DFT results

r2SCAN predicts that YNbRh₂Bi₂ (Pmn2₁) (remark: signs depend on the cell's orientation) has a d15 of 9.8 pC/N, a d24 of -5.9 pC/N, a d31 of 4.8 pC/N, a d32 of -3.9 pC/N and a d33 of 0.7 pC/N. r2SCAN+rVV10 and r2SCAN gives BiInS₃ (Ama2) a ν of the strongest IR band of 146 cm⁻¹, an intensity of the strongest infrared line of 602 km/mol, a total infrared intensity of 2495 km/mol and a highest polar longitudinal optical phonon frequency of 299 cm⁻¹.